First-principles data

m-hafnia, rhodium substituting for hafnium (RhHf), spin state with total moment 1 μB for defect charge -2 and 0 μB for defect charge -3, metastable form of the defect at charge -3
functional: HISS
remark: this method missed its lab check
E(-2/-3) - E_VBM: 5.70 eV
E_CBM - E(-2/-3): 0.87 eV

β-silicon nitride, platinum substituting for silicon (PtSi)
functional: DD-RSH-CAM
remark: spin-orbit coupling matters here, and is left out; less sure for a partly filled d or f shell
E(-2/-3) - E_VBM: 4.48 eV
E_CBM - E(-2/-3): 2.40 eV
E(-3/-4) - E_VBM: 5.15 eV
E_CBM - E(-3/-4): 1.73 eV

ordered Hf₀.₅Zr₀.₅O₂ (space group P2₁, #4), aluminum substituting for hafnium (AlHf), chemically ordered alloy
functional: r2SCAN with HSE06 band edges
remark: the host's gap may be too narrow; the carriers probably lie mostly on the host's atoms; this method missed its lab check
E(+1/-1) - E_VBM: 1.16 eV
E_CBM - E(+1/-1): 4.54 eV

4H-silicon carbide, oxygen at an interstitial site (Oᵢ), ground-state configuration in each charge state
functional: HSE06
remark: not checked against measurements
E(+1/0) - E_VBM: 0.43 eV
pressure derivative of the (+1/0) level position above the valence-band maximum: -1 meV/GPa
shift per unit pressure of the (+1/0) trap depth measured from the conduction band edge, EC − ET: 3 meV/GPa

alpha-Al2O3 (space group R-3c), C on Al's site
functional: r2SCAN with HSE06 band edges
remark: the host's gap may be too narrow; this method missed its lab check
E(+1/0) - E_VBM: 4.51 eV
E_CBM - E(+1/0): 3.60 eV
E(0/-1) - E_VBM: 5.55 eV
E_CBM - E(0/-1): 2.56 eV
E(-1/-2) - E_VBM: 5.87 eV
E_CBM - E(-1/-2): 2.24 eV

Si (silicon), substitutional rhenium (ReSi)
functional: G₀W₀@r2SCAN + r2SCAN relaxation energies
remark: spin-orbit coupling matters here, and is left out; less sure for a partly filled d or f shell; not converged with the cell's size; not checked against measurements
E(0/-1) - E_VBM: 0.55 eV
experiment: Si (Fd-3m): defect level below the conduction band = 0.07 eV (single crystal, for Re, acceptor, DLTS)

hexagonal boron nitride, tungsten at an interstitial site (Wᵢ)
functional: DD-RSH-CAM
remark: a lower state may be missing; spin-orbit coupling matters here, and is left out; less sure for a partly filled d or f shell; this method missed its lab check
E(0/-1) - E_VBM: 6.61 eV
E_CBM - E(0/-1): 0.12 eV

Sc adsorbed on free-standing single-layer 2H-WS₂
functional: HSE06
remark: such values missed their lab check
E(0/-1) - E_VBM: 2.61 eV
E_CBM - E(0/-1): -0.25 eV
(0/-1) charge transition level relative to the vacuum level: -3.50 eV

Mo_Se in free-standing monolayer 2H-WSe₂
functional: r2SCAN+rVV10 + spin-orbit coupling
remark: such values missed their lab check
E(+1/0) - E_VBM: -0.03 eV
E_CBM - E(+1/0): 1.44 eV
(+1/0) charge transition level relative to the vacuum level: -5.12 eV
E(0/-1) - E_VBM: 1.06 eV
E_CBM - E(0/-1): 0.35 eV
(0/-1) charge transition level relative to the vacuum level: -4.03 eV

C on S's site in free-standing monolayer 2H-MoS2
functional: HSE06
remark: such values missed their lab check
E(+1/0) - E_VBM: -0.23 eV
E_CBM - E(+1/0): 2.45 eV
(+1/0) charge transition level relative to the vacuum level: -6.61 eV
E(0/-1) - E_VBM: 1.53 eV
E_CBM - E(0/-1): 0.69 eV
(0/-1) charge transition level relative to the vacuum level: -4.84 eV